formula	case	theory	angle Br-C-I [°]	angle Cl-C-F [°]	angle Cl-C-I [°]	angle F-C-I [°]
gaseous CFClBrI⁻	doublet, anion of: bromochlorofluoroiodomethane	ωB97X-D3(BJ)	114	108	112	106